First-principles data

hexagonal CsYSe₂ in P6₃/mmc by hybrid DFT (HSE06) → calculated energy band gap 2.74 eV
CsBaTa2S6 in P-3m1 by DFT (r2SCAN) → E_form -1.57 eV/atom
hexagonal Mn₂Ge in P6₃/mmc by LDA, by a search for non-collinear orders → net magnetic moment (non-collinear calculation) 2.70 μB per formula unit
alpha-caustic soda by r²SCAN+rVV10 → density 2.17 g cm⁻³, signed distance to the hull of all other phases (positive above) 12 meV/atom, E_coh 3.56 eV/atom; vs lab value: density = 2.03 g/cm³, cohesive energy = 999.75 kJ/mol (enthalpy of atomisation at 298.15 K)
CsCr(CO3)2 in R-3 by PBEsol+DMFT at 600 K, paramagnetic → maximum root-mean-square z component of the instantaneous local moment in DMFT 3.09 Bohr magnetons, largest dynamically screened local magnetic moment along a single axis in the paramagnetic phase (DMFT) 3.0 Bohr magnetons, DMFT band gap in the paramagnetic phase 2.6 eV
GdRu3Si2 in P6/mmm by DFT (PBE) → cell volume per atom 16.3 Å³/atom
cubic LiY₂Pt in Fm-3m by DFT (r2SCAN) → net magnetization 0.00 μB/atom
monoclinic CrTi₂O₆ in C2/m by r²SCAN+U → maximum local magnetic moment 1.82 Bohr magnetons, magnetic polarization J 0.26 T, energetic preference for ferromagnetism over the lowest-lying alternative ordering 4 meV per magnetic atom